According to one-shot HSE06 on r2SCAN+rVV10 orbitals and geometries, a Pca2_1 HfO2 (111) slab in vacuum (6 cation layers) (polar axis c, with 1 × (OH⁻ added on the positive face and H⁺ added on the negative face), doped with 1 Si for Hf per 45 Å² cell, dopants in the outermost cation layer at the polarization's positive face) (remark: not checked against measurements; sensitive to the arrangement of H; the k-mesh can miss a band edge) has an ionisation energy (polarization's positive face) of 7.33 eV, an ionisation energy (polarization's negative face) of 7.05 eV, an electron affinity (polarization's positive face) of 1.48 eV, an electron affinity (polarization's negative face) of 1.21 eV and a computed band gap (counting any surface states) of 5.85 eV.
According to HSE06 ΔSCF on r2SCAN geometries, a Ga atom (with a share of the trapped electrons; neighbours O at 1.88, 1.91 and 2.00 Å; nearest metal Zn at 2.38 Å; 1.34 Å from the defect) at an O vacancy with one H 4.0 Å away (charge -1; as H on metal; the missing O was bonded to 2 Ga and 2 Zn; the metals nearest to the vacant site are Ga at 1.3 Å, Zn at 1.8 Å, Zn at 2.1 Å, Zn at 3.2 Å and Zn at 3.4 Å) in amorphous Ga-Zn oxide (Ga:Zn = 1:1) (remark: not checked against measurements; a learned potential made the glass; metals trap two of the electrons; without the cell's charged background, about 0.2 eV higher per unit of positive charge) has a core-level Ga 2p binding-energy shift (relative to its element's mean in the defect-free film) of -1.04 eV.
At the HSE06 ΔSCF level, an O atom (bonded to 1 Ga at 1.85 Å, 1 Zn at 1.92 Å and 1 In at 2.12 Å; 2.8 Å from the defect's centre; 4.1 Å into the amorphous InGaZnO4 from the interface) at an O vacancy (charge +2; 2.2 Å into the amorphous InGaZnO4 from the interface) in a stack of amorphous SiO2 on amorphous InGaZnO4 (remark: atoms' shifts narrowly missed their lab check; one small model of the interface; includes a wider rearrangement of the stack; an unsure alignment; the defect has rebonded away from its first site) shows a core-level O 1s binding-energy shift (relative to the same atom without the defect) of -0.25 eV.
At the r2SCAN molecular dynamics level, the O primary knock-on atom (PKA) in indium gallium zinc oxide (InGaZnO4) (layered, Ga/Zn ordering, b < a < c, PKA with 2 Ga and 2 Zn nearest neighbours, 182 atoms, 0 K, fired about 3° off the backward direction of one bond, 62° from the closest bond, 102° from [001], track passing 1.0 Å from the O atom 4.2 Å ahead) (remark: not checked against measurements) shows an energy stored in the relaxed damage (after a recoil of 15.7 eV) of 5.98 eV and an energy stored in the relaxed damage (after a recoil of 17.2 eV) of 5.98 eV.
According to r2SCAN on r2SCAN+rVV10 geometries, an O atom (in O3; bonded to 2 O) of reacted O3 (turned into CH3O3 (with CH3 from the slab, on Si)) on a-SiO2 terminated by OSi(CH3)3 (2.1 nm⁻²) and OH (2.1 nm⁻²) (coverage = 0.69/nm2) (remark: one small patch, and a learned potential made the glass; the surface is metastable, as it has a lower form; other products may be lower) has a Bader charge of O (ground state) of -0.06 e.
At the r2SCAN molecular dynamics level, the recoil ejection of F from the surface of (2×1)-reconstructed Si0.5Ge0.5(100) surface with one H bonded to each dimer atom and 3.3 HF per nm² added afterward (T = 0 K, cell area A = 1.22 nm², E_recoil = 8.195 eV, outward and ⊥ surface, outermost F bound to 1 surface Si, single trajectory) shows a kinetic energy of the F along the normal (at 76.06 fs) of 0.74 eV.
At the r2SCAN+rVV10 level, the removal of one surface atom as Nb(g) on Nb(110) slab, initially bare, with O surface coverage of 3.3 atoms per square nanometre (surface unit cell of 0.92 nm²) (remark: not checked against measurements; an upper bound) shows a removal energy (at the easiest site found, with any ligands taken from the surface) of 8.15 eV.
At the DFT-r2SCAN level, a Ga atom (bonded to 5 O; 3.52 Å from the defect) at an O vacancy (charge 0; the missing O was bonded to 1 In and 2 Ga; nearest metals Ga at 1.5 Å, In at 1.6 Å, Ga at 2.6 Å, Ga at 3.3 Å and In at 3.4 Å) in a-In-Ga-O (cation ratio In:Ga = 1:1) (remark: not checked against measurements; a learned potential made the glass; with the core hole its sign may differ) shows an initial-state Ga 1s binding-energy shift (relative to its element's mean in the defect-free film) of -0.12 eV and an initial-state Ga 1s binding-energy shift (relative to the same atom without the defect) of -0.01 eV.
According to dielectric-dependent range-separated hybrid r2SCAN, a freestanding 2H-phase MoS2 monolayer with one Mo atom replaced by Ti under 2% in-plane biaxial compression (remark: such values missed their lab check) has a transition level above valence band (+1/0) of 0.26 eV, a transition level below conduction band (+1/0) of 2.76 eV, a transition level relative to the vacuum level (+1/0) of -6.32 eV, a transition level above valence band (0/-1) of 1.17 eV, a transition level below conduction band (0/-1) of 1.85 eV and a transition level relative to the vacuum level (0/-1) of -5.41 eV.
At the r2SCAN+rVV10 level, the etch step (*Ge)SiBr3 + HF(g) + H2O(g) → *GeH + H2O(g) + SiBr3F(g) (HF breaking the last Si-Ge back bond, with H2O as the proton's relay) on Ge(111) with a single hydrogen atom chemisorbed on each first-layer germanium atom (1.25 nm² supercell) (remark: the saddle covers only a later part of the step; so low a frequency is only rough) shows a lower bound on the transition state's imaginary frequency of 102 cm-1.
At the r2SCAN ΔSCF on r2SCAN+rVV10 geometries level, a Si atom (in ClH2Si; bonded to 2 H and Cl, and to O of the surface) of the adsorbed product of the step O-H* + SiH2Cl2 → O-SiH2Cl* + HCl on hydroxylated wurtzite ZnO(10-10), with 3.0 terminal OH, 3.0 bridging OH and 3.0 H2O per nm² (coverage 0.75 per nm²) (remark: not checked against measurements; the product may have lower forms) shows a core-level Si 2p3/2 binding-energy shift (relative to Si bonded to 2 H and 2 Cl in gaseous SiH2Cl2) of -2.32 eV, an initial-state part of the Si 2p3/2 shift (relative to Si bonded to 2 H and 2 Cl in gaseous SiH2Cl2) of -1.31 eV and a final-state (screening) part of the Si 2p3/2 shift (relative to Si bonded to 2 H and 2 Cl in gaseous SiH2Cl2) of -1.01 eV.
According to r2SCAN+rVV10, the etch step (*N)2(*NH)Si(OH) + HF(g) + NH3(g) → (*N)(*NH)SiF(OH) + *NH + NH3(g) (HF breaking the Si-N back bond (to *N), with NH3 as the proton's relay) on β-Si3N4(0001) with a mixed termination of 6.0 OH nm⁻² and 6.0 NH nm⁻² (1.50 nm² supercell) (remark: this method missed its lab check on barriers; a higher saddle may lie on the way; a proton is already shared or passed in the adsorbed state; the saddle covers only a later part of the step; the surface is metastable, as it has a lower form) has an activation barrier (from the adsorbed state) of 1.47 eV and an overall barrier (largest rise from any state to a later one, desorption included) of 1.47 eV.